DFT results

clean (110) facet of Mo, Mo(C6H6)2 adsorbed on a full inhibitor layer of acetylacetone (enol) (bound by Hacac → C5H7O2* + ½ H2; 3.3 per nm²), less one molecule per cell,, supercell area of 1.54 nm² by transition-state theory on rev-vdW-DF2//r2SCAN+rVV10 (remark: not checked against measurements; a structure isn't fully relaxed; with estimated vibrations) -> Arrhenius activation energy E_a,des for desorption of the intact molecule, T = 250 °C 0.57 eV, log10(k_des/s⁻¹) for molecular desorption at 150 °C 9.6, log10(k_des/s⁻¹) for molecular desorption at 250 °C 10.9, log10(k_des/s⁻¹) for molecular desorption at 350 °C 11.8
amorphous SiO2 with 4.1 OH/nm², reaction [C2H2N3]* + Hf(NMe2)4 → NMe2* + [C2H2N3]Hf(NMe2)3 (Hf(NMe2)4 = tetrakis(dimethylamido)hafnium) at a full inhibitor layer of 1,2,4-triazole (bound by triazole + OH* → C2H2N3* + H2O; 3.4 per nm²), surface cell area 1.45 nm², p = 10 Pa by transition-state theory on HSE06-D3(BJ)//r2SCAN+rVV10 (remark: not checked against measurements; from a constrained structure, not a true saddle; one patch of a glass that a learned potential made; the slab has a lower form; with estimated vibrations) -> log10(r_net / s⁻¹) per site at 150 °C, competing reactions neglected -4.9, log10(r_net / s⁻¹) per site at 250 °C, competing reactions neglected -4.9, log10(r_net / s⁻¹) per site at 350 °C, competing reactions neglected -4.9
amorphous In-Ga-Zn oxide (In:Ga:Zn = 1:3:6), Zn atom (bonded to 4 O; 3.63 Å from the defect) at interstitial H (charge -1; as H on metal; nearest metals Ga at 1.6 Å, Ga at 2.3 Å, Zn at 2.6 Å, Zn at 3.1 Å and Zn at 3.3 Å) by LAK on r2SCAN geometries (remark: such values missed their lab check; a learned potential made the glass; usually not the lowest form at this charge) -> C_Q(⁶⁷Zn) -16.9 MHz
the gas-phase reaction Ru(C2H5)Cp(CO) + Si(OH)(OSiH3)3 → RuH(OSi(OSiH3)3)(C2H5)Cp(CO), second reactant: a molecular model of a lone silanol; surface modeled: silica by transition-state theory with Eckart tunneling on PBE0-D3(BJ)//ωB97X-D3(BJ) (remark: not checked against measurements) -> log10 of the high-pressure-limit rate constant (cm³ molecule⁻¹ s⁻¹) at 100 °C -26.2, log10 of the high-pressure-limit rate constant (cm³ molecule⁻¹ s⁻¹) at 200 °C -24.4, log10 of the high-pressure-limit rate constant (cm³ molecule⁻¹ s⁻¹) at 300 °C -23.2, log10 of the high-pressure-limit rate constant (cm³ molecule⁻¹ s⁻¹) at 400 °C -22.3
gas-phase reaction SeCl(NMe2) → SeCl + NMe2 by ωB97M(2)//PBE0-D3(BJ) (remark: not checked against measurements) -> BDE at 298 K 240.1 kJ/mol
gas-phase dissociative ionization e⁻ + SiMe(OH)3 → Si(OH)3 + CH3⁺ + 2 e⁻ by r2SCAN-D4//ωB97X-D3(BJ) (remark: not checked against measurements) -> thermochemical threshold E_th(0 K) 13.95 eV
Si(100)-(2×1):H with one H per dimer atom, reaction Si-H* + SiH3(NSi2H6) → Si-NSi2H6* + SiH4, supercell area of 1.18 nm² by rev-vdW-DF2//r2SCAN+rVV10 (remark: r2SCAN+rVV10 missed its lab check on barriers; the saddle covers only part of the step) -> energy barrier with respect to the adsorbed state 1.58 eV, TS energy relative to separated reactants 1.14 eV
gas-phase abstraction pathway from Al(C2H5)3 + CH3 to Al(CH3CH)(C2H5)2 + CH4 by ωB97M-V//ωB97X-D3(BJ) (remark: this method missed its lab check on activation energies) -> ΔH‡ (298 K, doublet path, vs. separated reactants) 36.1 kJ/mol
clean GaAs(001) beta2(2x4), reaction AsH2C(CH3)3(g) → AsHC(CH3)3* + H* (dissociative adsorption; AsHC(CH3)3 goes to the Ga atom and H to the As atom) at a threefold atom at the trench's edge and the dimer atom that it bears (bare Ga and bare As), surface supercell of 2.55 nm² by r2SCAN+rVV10 -> new As-Ga bond length in the product 2.45 Å, new H-As bond length in the product 1.51 Å
hydroxylated α-Al2O3(0001), with 15.3 bridging OH per nm², surface O atom (bonded to H and 2 Al, and to Zr of the adsorbate; donating 2 H bonds to O; 0.1 Å above the adsorbate-free surface's top heavy atom) beside intact adsorbed Zr(NEtMe)4, coverage 0.73 per nm² by r2SCAN ΔSCF on r2SCAN+rVV10 geometries (remark: its lab check passed, but had no case like this) -> O 1s BE (vs. E_vac of the adsorbate-free surface, one-point calibration to experiment) 535.48 eV, O 1s binding energy shift relative to the substrate peak 1.24 eV, initial-state component of the O 1s binding energy shift with respect to the substrate line 0.97 eV, final-state component of the O 1s CLS (referenced to the substrate line) 0.27 eV
[Ru(OH)2(H2O)4](aq), distorted octahedron, spin multiplicity 1 by ωB97M-V/SMD//B3LYP-D4 with no outer waters -> partial charge on Ru from IAO population analysis 0.87 e, mean IAO charge of the aqua ligands 0.11 e, mean partial charge per coordinated hydroxide in the intrinsic atomic orbital basis -0.65 e, partial charge on the most positive H atom from intrinsic atomic orbital analysis 0.432 e
3C-SiC [F-43m], interstitial As, in the lowest form on its migration path by DFT-HSE06 (remark: a rival form or path lies close; not checked against measurements) -> lowest eigenvalue of the elastic dipole tensor in charge state +1, with the Fermi level at the VBM (positive for lattice expansion) 32.8 eV, intermediate principal component of the defect elastic dipole in charge state +1, Fermi energy at the valence-band maximum, positive for a defect that expands the host 35.8 eV, P_1 in the +1 charge state for E_F = E_v (elastic dipole principal values ordered P_1 ≥ P_2 ≥ P_3, positive for dilatation of the crystal) 51.0 eV
uncovered (0001) face of ruthenium, surface Ru atom (bonded to 9 Ru, and to S of the adsorbate; 0.1 Å above the adsorbate-free surface's top heavy atom) beside intact adsorbed SO2, surface coverage 0.99 nm⁻² by RPBE ΔSCF on r2SCAN+rVV10 geometries -> Fermi-referenced Ru 3d5/2 XPS binding energy calibrated to a single measured peak 279.60 eV, Ru 3d5/2 binding energy shift relative to the substrate peak -0.39 eV
O/TiN(100) with 22.4 O atoms nm⁻² adsorbed on the originally clean surface, removal of one surface atom as Ti(g), cell area 0.71 nm² by RPBE//r2SCAN+rVV10 (remark: not checked against measurements; a rebuilt layer, which a real surface needn't reach; an upper bound; the slab may be too thin) -> energy required for removal at the least strongly held site found, any ligands being taken from the surface 8.25 eV
substitutional N at the O site in amorphous InGaZnO4, where the host O had one 2.02 Å bond to Ga and three bonds to In of 2.11, 2.16 and 2.29 Å by HISS (remark: a learned potential made the glass; not checked against measurements, and a related check on crystals missed; one site in one model; includes a lasting rearrangement of the glass) -> trap depth E_c − E_t (+/−) 1.32 eV, trap level E_t − E_v (+/−) 2.23 eV
Sc-substituted wurtzite AlN (25% cation-site substitution), (0001) film, biaxial strain ε = +1%, one quasi-random cation arrangement in an Al36Sc12N48 cell by DFT-r2SCAN (remark: not checked against measurements) -> static relative permittivity ε_r normal to c at constant strain 9.22, ε_33^S (static) 12.62